Calculated properties

the reaction NH3* + Cl* → NH2* + HCl* on Al/Ni-terminated NiAl(110) by harmonic transition-state theory on optB88-vdW//rev-vdW-DF2 (remark: the same calculation in rev-vdW-DF2 missed its lab check on barriers) => log₁₀(k_1/s⁻¹), forward step, per site with θ = 1 for each adsorbed reactant, T = 200 °C -1.6, log₁₀(k_1/s⁻¹), forward step, per site with θ = 1 for each adsorbed reactant, T = 300 °C 0.8, log₁₀(k_1/s⁻¹), forward step, per site with θ = 1 for each adsorbed reactant, T = 400 °C 2.4, log10(k_rev/s⁻¹) at 300 °C, per site at unit coverages 9.6
pristine (0001) facet of α-phase Al₂O₃, F atom (bonded to W, and to Al of the surface; F-W 2.22 Å, F-surface Al 1.75 Å) of intact adsorbed WF6, at a coverage of 0.73/nm² by r2SCAN ΔSCF on r2SCAN+rVV10 geometries (remark: its lab check passed, but had no case like this; partly dissociated, with a bond stretched by over 18%; at best metastable, as a reacted form is lower; a bond of the surface opens) => E_B(F 1s) (adsorbate-free surface E_vac = 0, calibrated to one experimental line) 691.28 eV
clean (110) surface of molybdenum, C atom (in C2H6In; bonded to 3 H and In, and to Mo of the surface) of the adsorbed product of the step InMe3 → InMe2* + Me*, at a coverage of 0.89/nm² by PBEsol ΔSCF on r2SCAN+rVV10 geometries (remark: its lab check passed, but had no case like this; the product may have lower forms) => C 1s core-electron binding energy (CEBE) from E_F on a scale anchored to one measured line 283.36 eV
bare W(110), reaction ZrCl4 → ZrCl3* + Cl* at a full inhibitor layer of (dimethylamino)trimethylsilane (bound by SiMe3(NMe2) → SiC5H14N* + ½ H2; 2.0 per nm²), less one molecule per cell,, 1.48 nm² cell, gas at 10 Pa by transition-state theory on optB88-vdW//r2SCAN+rVV10 (remark: not checked against measurements; the product can fall back, so it assumes a further step that takes 1 s; with estimated vibrations) => log₁₀ of the net reaction rate per surface site (s⁻¹) at 150 °C, side reactions ignored -4.3, log₁₀ of the net reaction rate per surface site (s⁻¹) at 250 °C, side reactions ignored -3.5, log₁₀ of the net reaction rate per surface site (s⁻¹) at 350 °C, side reactions ignored -2.9
H_O (one H on an O site) in amorphous In-Ga-Zn oxide with In:Ga:Zn = 3:2:1, E_F at the conduction band edge, referenced to half the total energies of O₂ and H₂ by HSE06 (remark: a learned potential made the glass; not checked against measurements) => standard deviation of the defect formation energy across sites (q = +1) 0.29 eV
amorphous WO₃ slab with a surface OH density of 4.1 per nm², modeling the native oxide on tungsten, reaction O-H* + Hf(MeCp)2Me2 → O-Hf(MeCp)2Me* + CH4 (Hf(MeCp)2Me2 = dimethylbis(methylcyclopentadienyl)hafnium), A = 1.46 nm² per cell by HSE06-D3(BJ)//r2SCAN+rVV10 (remark: r2SCAN+rVV10 missed its lab check on barriers; one patch of a glass that a learned potential made) => activation energy from the adsorbed state 0.04 eV, transition-state level, with the zero of energy at the separated reactants -0.90 eV
CH2CHC adsorbed on Si-terminated ZrSi2(021) (axes c < a < b) by r2SCAN+rVV10//rev-vdW-DF2 (remark: the same calculation in rev-vdW-DF2 missed its lab check) => ΔE_f [CH₄(g)/H₂(g) reference] 3.23 eV
Si–Sn bond oxidation in SiF₃-SnH₃ (SiGeSn model cluster) by aqueous HO₂⁻, 3 more waters included explicitly, 1 mol dm⁻³ etchant, oxidation proceeds stepwise by LC-ωPBE-D3(BJ)/SMD//B3LYP-D4 (remark: this method missed its lab check) => Gibbs free energy of intermediate 7 (adduct) relative to the separated reactants at 25 °C -52.5 kJ/mol, Gibbs energy of the eighth transition state relative to the separated reactants (Sn-O forms, Si-Sn breaks and O-O breaks, 25 °C) 10.1 kJ/mol, relative free energy of the product complex (PC) at 25 °C, with the sum of the isolated reactants set to zero -523.3 kJ/mol
the reaction CH3NH* → CH2NH* + H* on Ni-terminated δ-Ni2Si(100) (axes b < a < c) by harmonic transition-state theory on RPBE//rev-vdW-DF2 => log10 k_f(200 °C) in s⁻¹ 3.0, log10 k_f(300 °C) in s⁻¹ 4.7, log10 k_f(400 °C) in s⁻¹ 5.9, log10(k_rev/s⁻¹) at 300 °C, per site at unit coverages 9.1
amorphous InGaZnO4 of low density (4.75 g/cm³), In atom (with a share of the trapped electrons; neighbours O at 2.08, 2.19 and 2.24 Å; nearest metal Zn at 2.59 Å; 1.79 Å from the defect) at an O vacancy (charge 0; the missing O was bonded to 2 In and 1 Zn; nearest metals In at 1.8 Å, Zn at 2.2 Å, In at 2.5 Å, Ga at 3.3 Å and In at 3.6 Å) by r2SCAN (remark: such values missed their lab check, which had only other elements; a learned potential made the glass; includes a lasting rearrangement of the glass) => ¹¹⁵In quadrupolar coupling constant C_Q -337 MHz, η_Q 0.66
gallium nitride (GaN), B_Ga-Nᵢ complex, charge 0, spin 1/2, about Cs symmetry, nucleus: N with 1 N at 1.35 Å, 1 B at 1.50 Å and 1 Ga at 2.17 Å, part of the defect and with the most spin by HSE06 => smallest-magnitude principal value of the ¹⁴N hyperfine tensor -5.50 MHz, principal component of A(¹⁴N) with the second-largest magnitude -6.89 MHz, largest-magnitude principal value of the ¹⁴N hyperfine tensor 93.0 MHz, core contribution to A_iso(¹⁴N) -32.9 MHz
gas-phase dissociation CoCp(N2)⁻ → CoCp⁻ + N2 by ωB97M-V//ωB97X-D3(BJ) (remark: not checked against measurements; spin-contaminated; a structure keeps a stray imaginary mode) => reaction energy for dissociation at 0 K 0.58 eV
HfO2 [Pca21], interstitial H next to interstitial H, charge +1, spin 1/2, about C1 symmetry, nucleus: O with 1 H at 1.04 Å and 3 Hf at 2.11 to 2.32 Å, 1.04 Å from the atom with the most spin by PBEsol on HSE06 geometries (remark: this charge is never the stable one; the electron may be partly the host's own) => isotropic part of the ¹⁷O hyperfine tensor -94.9 MHz, uniaxial hyperfine constant b of the oxygen-17 nucleus (A∥ = a + 2b) -13.5 MHz, ¹⁷O quadrupolar coupling constant C_Q -5.21 MHz, local spin population from Voronoi analysis 0.087 electrons
Cl-terminated Si(100)-(2×1) (one Cl per dimer atom), surface Cl atom (bonded to Si; 1.7 Å below the adsorbate-free surface's top heavy atom) beside intact adsorbed RuO4, at a coverage of 0.85/nm² by r2SCAN+rVV10 (remark: at best metastable, as a reacted form is lower; a bond of the surface opens) => d_Cl-Si 2.11 Å
α-cristobalite SiO₂(101) slab with single (Q3) silanols at a coverage of 4.9 nm⁻², C atom (in C5H9N2, which has no bond to the surface; bonded to 3 H and N; one of 2 alike) of reacted 1,3-dimethylimidazol-2-ylidene (turned into C5H9N2 (with H from the slab, with no bond to the surface)), at a coverage of 0.61/nm² by r2SCAN+rVV10 (remark: other products may be lower) => d_C-H 1.09 Å, d_C-N 1.46 Å, z − z(top heavy atom of the adsorbate-free surface) 1.3 Å
one Ag atom on free-standing monolayer h-BN with a 21.8° tilt boundary of pentagons and heptagons, with B-B bonds, where it lands from below by r2SCAN+rVV10 => Bader charge of Ag 0.04 e, Hirshfeld moment on Ag 0.75 Bohr magnetons, net spin moment 1 Bohr magnetons, distance of closest approach between Ag and B atoms 2.59 Å
the gas-phase dissociation Ge(NH2)3 → Ge(NH2)2 + NH2 by r2SCAN-D4//ωB97X-D3(BJ) (remark: not checked against measurements) => energy required to break the bond at T = 0 K 1.49 eV
amorphous In-Ga-Zn oxide (In:Ga:Zn = 1:1:2), In atom (bonded to 6 O; to 5 O without the defect; 2.69 Å from the defect) at interstitial H (charge +1; as a hydroxyl; nearest metals Zn at 2.3 Å, Zn at 2.6 Å, Zn at 2.6 Å, In at 2.7 Å and In at 2.8 Å) by r2SCAN (remark: such values missed their lab check, which had only other elements; a learned potential made the glass) => ¹¹⁵In quadrupolar coupling constant C_Q 171 MHz, η_Q 0.35
reaction Al(CH3CH(CH2)CH3)2(iPr-amd)* → Al(CH3CH(CH2)CH3)2* + iPr-amd* on Al-terminated θ-CuAl2(001), iPr-amd: N,N'-diisopropylacetamidinate by r2SCAN+rVV10//rev-vdW-DF2 (remark: this method puts whole depositions too far uphill) => reaction energy with each species adsorbed separately -0.25 eV
tetragonal (P42/nmc) phase of HfO₂ with cation-site Sc on 12.5% of cation sites and anion-site F on 6.25% of anion sites, zero pressure, one Hf₂₈Sc₄O₆₀F₄ SQS by LDA (remark: not checked against measurements; the tetragonal cell is distorted, and is tetragonal only on average) => shortest axis of the pseudocubic unit cell 5.002 Å, intermediate pseudocubic lattice constant 5.032 Å, longest pseudocubic lattice parameter 5.111 Å
the reaction Ru(dmbd)(CO)* → Ru(CO)* + dmbd* on Al-terminated RuAl(100), dmbd: 2,3-dimethylbutadiene by harmonic transition-state theory on optB88-vdW//rev-vdW-DF2 (remark: the same calculation in rev-vdW-DF2 missed its lab check on barriers; a much lower path may exist; only an estimate, as no saddle converged) => log10 k_f(200 °C) in s⁻¹ -0.9, log10 k_f(300 °C) in s⁻¹ 1.6, log10 k_f(400 °C) in s⁻¹ 3.4, log10(k_rev/s⁻¹) at 300 °C, per site at unit coverages 6.3
the gas-phase abstraction Rh(cod)Cp + CH3 → Rh(cyclo[CH2CH2CHCHCH2CHCHCH])Cp + CH4, cod: 1,5-cyclooctadiene by r2SCAN-D4//ωB97X-D3(BJ) (remark: the same calculation in ωB97M-V missed its lab check on activation energies) => ΔH‡ (298 K, doublet path, vs. separated reactants) 15.5 kJ/mol
S in place of one Si atom 0.6 Å below the Si-terminated C54-TiSi2(111) surface, axes a < b < c by rev-vdW-DF2 (remark: this method missed its lab check on pure metals; the clean surface is partly reconstructed) => ΔE for host + H₂S(g) → host with S replacing one Si + H₂(g) + Si(s) -1.33 eV, segregation energy E_seg with respect to the same type of site at a depth of 4.4 Å (negative if this site is favoured) -1.19 eV
sphalerite-type Al₀.₇₅Sc₀.₂₅N with Ga occupying 50% of the cation sublattice, zero pressure, one Ga₂₄Sc₁₂Al₁₂N₄₈ SQS by HSE06 on r2SCAN+rVV10 geometries (remark: not checked against measurements) => ΔE vs. wurtzite (B4) 71.0 meV per formula unit
gaseous SiMe(vinyl), name: methyl(vinyl)silicon by ωB97M-V//ωB97X-D3(BJ) => positive-ion energy change on relaxing from the neutral's geometry -0.46 eV, ΔE_relax (anion, neutral geometry → anion geometry) -0.16 eV
H₃O⁺-mediated Ga–Sb bond hydrolysis in Ga(OH)₂(H₂O)–SbH₂ (GaSb cluster model) in aqueous solution, 3 extra explicit H2O, [etchant] = 1 M, hydrolysis pathway by LC-ωPBE-D3(BJ)/SMD//B3LYP-D4 (remark: this method missed its lab check; includes the metal's uptake of water; the metal may hold too few waters) => free energy of the pre-reaction complex with respect to the isolated reactants at 25 °C -9.4 kJ/mol, Gibbs energy of the first transition state relative to the separated reactants (3 H transfers, 25 °C) 68.1 kJ/mol, free energy ΔG of the uncleaved intermediate (no group other than water added to the metal) measured from the separate reactants at 25 °C 20.4 kJ/mol, Gibbs energy of the second transition state relative to the separated reactants (Ga-O forms and Ga-Sb breaks, 25 °C) 34.3 kJ/mol, relative free energy of the product complex (PC) at 25 °C, with the sum of the isolated reactants set to zero 9.6 kJ/mol
N on O's site in amorphous In-Ga-Zn oxide (In:Ga:Zn = 4:2:3), at an O site originally bonded to In at 2.07 Å, In at 2.10 Å, In at 2.17 Å by HSE06 (remark: a learned potential made the glass; not checked against measurements, and a related check on crystals missed; a single hole may be bound too weakly; one site in one model) => effective electron–electron correlation energy U 0.30 eV
polar orthorhombic (Pca21) ZrO2 with Ca on 3.12% of the cation sites and compensating vacancies on 1.56% of the O sites, (001) film at 0% biaxial strain, one quasi-random Zr31CaO63 cell by r2SCAN+rVV10 (remark: not checked against measurements) => average clamped static dielectric constant 25.0, static dielectric constant normal to the film at fixed strain 27.6, ε_∞ (mean) 4.99, static dielectric constant for E ∥ a (long axis), clamped cell 21.3, clamped static relative permittivity along b 26.2, κ along the polar axis c (static, fixed strain) 27.6
an O vacancy near the interface of amorphous SiO2 on amorphous InGaZnO4 (model 2), 3.2 Å into the amorphous InGaZnO4 from interface 1, total charge +2, reaction: H in the O vacancy + H on a nearby anion → the vacancy + H2 by r2SCAN (remark: one path at one site in one model; the products have a lower arrangement; the end differs between HSE06 and r2SCAN; not checked against measurements) => reverse energy barrier 0.18 eV, reaction energy 1.81 eV
HCl adsorbed on Co/Si-terminated CoSi2(110) by r2SCAN+rVV10//rev-vdW-DF2 (remark: the same calculation in rev-vdW-DF2 missed its lab check) => adsorption energy E_ads (negative = bound) -0.34 eV
CdZrO₃ in the ilmenite (FeTiO3-type) structure, unstressed R3̄ structure by r2SCAN+rVV10 (remark: not checked against measurements; the ilmenite-type cell's phonons weren't tested) => shortest crystallographic axis length 5.547 Å, second-largest lattice parameter 5.547 Å, longest unit-cell edge 14.815 Å, V_f.u. 65.78 Å³, largest displacement magnitude u_max from ideal positions 0.09 Å
lone Fe adatom on a suspended h-BN sheet, one layer thick, with a tetravacancy of one N and its three neighbours, its 6 edge atoms each saturated with one H, landing site, 74 atoms in the sheet supercell by r2SCAN+rVV10 => HOMO energy relative to the vacuum level on the atom's side -3.81 eV, energy of the lowest unoccupied state referenced to the atom-side vacuum level -2.43 eV